When grain boundary diffusion of Bi along the Σ5 (310)[001] symmetric tilt grain boundary in fcc Rh is calculated with GGA-PBEsol (remark: the same calculation in r2SCAN missed its lab check), the substitutional bismuth energy relative to the most stable bismuth state there is 0.00 eV, the energy difference between the substitutional Bi–vacancy pair on Rh sites and the most stable state of Bi there is 0.56 eV and the ΔE<sub>int</sub> for Bi (interstitial or interstitialcy, relative to the most stable Bi state there) is 1.02 eV.